compound	space group	case	theory	result
In4Al2N3P3	#8	neutral N vacancy (VN) (2-fold site), 36-atom cell	hybrid DFT (HSE06)	electronic density of states near the Fermi level (within about 0.4 eV) 0.091 states/eV per atom
Pd2Ni2GeSi	#99	Co-on-Ni substitution (CoNi), 1 in 8	hybrid DFT (HSE06)	electronic density of states near the Fermi level (within about 0.4 eV) 0.120 states/eV per atom
Ga3AlN3As	#8	neutral F at an interstitial site (F_{i}), 32-atom cell	DFT (r2SCAN)	electronic density of states near the Fermi level (within about 0.4 eV) 0.051 states/eV per atom
TiTaCu2Ge4	#99	neutral Ta vacancy (VTa), 32-atom cell	hybrid DFT (HSE06)	electronic density of states near the Fermi level (within about 0.4 eV) 0.293 states/eV per atom
Y6Pd4MgGa	#139	-	DFT (LDA)	electronic density of states near the Fermi level (within about 0.4 eV) 0.686 states/eV per atom
HfTi6SiC4	#187	neutral Ti vacancy (VTi) (site 3 of 3), 48-atom cell	r2SCAN+SOC	electronic density of states near the Fermi level (within about 0.4 eV) 0.436 states/eV per atom
LaNiCu11	#2	neutral Cu vacancy (VCu) (next to 12 Cu, 1 La and 1 Ni), 26-atom cell	r2SCAN+rVV10	electronic density of states near the Fermi level (within about 0.4 eV) 0.369 states/eV per atom
NbTi2Te5Se	#8	-	r2SCAN+rVV10	electronic density of states near the Fermi level (within about 0.4 eV) 0.523 states/eV per atom; formation energy referenced to the C2/m phases of NbTi2Te6 and NbTi2Se6 0.546 meV/atom